Computed values

Mo(110) with no preadsorbed species, band of the rock of CH3 bonded to Mo and Si (mixed with the rock of CH3 bonded to Si; the highest in wavenumber of 3 such; one mode per cell) at the reacting site before the step Cl* + SiMe3* → SiMe3Cl (earlier: SiMe3Cl dissociates at its bond to Cl), 1.1 nm² cell by r2SCAN+rVV10 (remark: not checked against measurements) → infrared band strength per cell for out-of-plane polarisation 30 km/mol
α-cristobalite SiO2(101) with a single-silanol density of 4.9 nm⁻², band of the B-O stretch of O bonded to B and Si (one mode per cell) at the reacting site after the step O-SiMe3* + BCl3 → O-BCl2* + SiMe3Cl (earlier: SiMe3(NMe2) binds at O-H and loses NMe2 as HNMe2), 1.6 nm² cell by rev-vdW-DF2 (remark: not checked against measurements; the product may have lower forms) → infrared band strength per cell for out-of-plane polarisation 380 km/mol
otherwise H-passivated (110) surface of Si, band of the antisymmetric Sn-H stretch of SnH3 bonded to Si (one mode per cell) at the reacting site after the step SnH4(g) → SnH3* + H* (at two bonded surface atoms (bare Si and bare Si)), 1.3 nm² cell by rev-vdW-DF2 (remark: not checked against measurements; the product may have lower forms) → infrared band strength per cell for out-of-plane polarisation 0.0 km/mol
Ir(111) with no preadsorbed species, band of the symmetric Ir-N stretch of NH2 bonded to two Ir (2 modes per cell) at the reacting site after the step N2H4 → NH2* + NH2* (N2H4 dissociates at its N-N bond), 1.0 nm² cell by DFT (PBEsol) (remark: not checked against measurements; the product may have lower forms) → infrared band strength per cell for out-of-plane polarisation 0.0 km/mol
hydroxylated α-Al2O3(0001), with 15.3 bridging OH per nm², band of the O-H stretch of hydrogen-bonded OH bonded to two Al (the higher in wavenumber of 2 such; one mode per cell) at the reacting site before the step O-H* + O-HfCl3* → (O)2HfCl2* + HCl (earlier: HfCl4 binds at O-H and loses Cl as HCl), 1.4 nm² cell by DFT (PBEsol) (remark: not checked against measurements) → infrared band strength per cell for out-of-plane polarisation 80 km/mol
bare W(110), band of the W-O stretch of O bonded to Mo and three W (mixed with the Mo-O stretch of O bonded to Mo and three W; the highest in wavenumber of 3 such; one mode per cell) at the reacting site after the step MoO2Cl* → MoO2* + Cl* (earlier: MoO2Cl2 dissociates at its bond to Cl), 1.1 nm² cell by DFT (PBEsol) (remark: not checked against measurements; other bonds also changed, which the equation doesn't show; the product may have lower forms) → infrared band strength per cell for out-of-plane polarisation 1.2 km/mol
amorphous Si3N4 slab bearing 4.3 NH2 and 4.3 NH per square nanometer of surface, band of the symmetric N-H stretch of weakly hydrogen-bonded NH2 bonded to Si (one mode per cell) at the reacting site before the step N-H* + SiMe3(NMe2) → N-SiMe3* + HNMe2, 1.2 nm² cell by DFT (PBEsol) (remark: not checked against measurements; one small patch, and a learned potential made the glass; rough, from few k-points) → absolute IR intensity A per cell (E ∥ surface, both directions summed) 91 km/mol
Ru(0001) with no preadsorbed species, band of the C-H stretch of CH3 bonded to three Ru (one mode per cell) at the reacting site before the step Me* + H* → CH4 (earlier: CH4 dissociates at a bond to H), 1.0 nm² cell by r2SCAN+rVV10 (remark: not checked against measurements) → infrared band strength per cell for out-of-plane polarisation 0.0 km/mol
a-InGaZnO4 surface at a coverage of 6.9 OH/nm², band of the symmetric Sn-C stretch of CH3 bonded to Sn (one mode per cell) at the reacting site before the step O-SnMe3* + H2O → O-SnMe2(OH)* + CH4 (earlier: SnMe4 binds at O-H and loses Me as CH4), 1.2 nm² cell by r2SCAN+rVV10 (remark: not checked against measurements; one small patch, and a learned potential made the glass) → infrared band strength per cell for out-of-plane polarisation 3.5 km/mol
hydroxylated monoclinic HfO2(-111), with 2.3 terminal OH and 2.3 bridging OH per nm², band of the Hf-O stretch of O bonded to Hf and Mo (mixed with the antisymmetric Hf-O stretch of O bonded to three Hf and Mo; Mo-O stretch of O bonded to three Hf and Mo; one mode per cell) at the reacting site before the step O-H* + O-MoO2Cl* → (O)2MoO2* + HCl (earlier: MoO2Cl2 binds at O-H and loses Cl as HCl), 1.3 nm² cell by r2SCAN+rVV10 (remark: not checked against measurements; other bonds also changed, which the equation doesn't show) → infrared band strength per cell for out-of-plane polarisation 7.5 km/mol
Rh(111) with no preadsorbed species, band of the Rh-C stretch of CH2 bonded to C and Rh (one mode per cell) at the reacting site after the step ZnEt2 → ZnEt* + Et*, 1.0 nm² cell by DFT (PBEsol) (remark: not checked against measurements; the product may have lower forms) → infrared band strength per cell for out-of-plane polarisation 0.0 km/mol
(10-10) face of GaN whose topmost Ga atoms each carry one NH2 and whose topmost N atoms each carry one H, band of the antisymmetric Hf-Cl stretch of Cl bonded to Hf (mixed with the skeletal bend at Ga bonded to four N; one mode per cell) at the reacting site after the step N-H* + HfCl4 → N-HfCl3* + HCl, 1.0 nm² cell by DFT (PBEsol) (remark: not checked against measurements; the product may have lower forms; less sure, as it couples to atoms that were held; rough, from few k-points) → absolute IR intensity A per cell (E ∥ surface, both directions summed) 130 km/mol
AlN(0001) with three NH2 and one NH3 per four surface Al atoms (one adsorbate on each), band of the symmetric N-H stretch of weakly hydrogen-bonded NH2 bonded to Al (6 modes per cell), 1.0 nm² cell by r2SCAN+rVV10 (remark: not checked against measurements; the slab has an unscreened polarization field) → infrared band strength per cell for out-of-plane polarisation 0.2 km/mol
ZnO(0001) (wurtzite, hydroxylated, bridging OH 5.6/nm²), band of the symmetric Mo-O stretch of O bonded to Mo and Zn (one mode per cell) at the reacting site after the step O-H* + MoO2Cl2 → O-MoO2Cl* + HCl, 1.1 nm² cell by r2SCAN+rVV10 (remark: not checked against measurements; the slab has an unscreened polarization field; the product may have lower forms) → infrared band strength per cell for out-of-plane polarisation 49 km/mol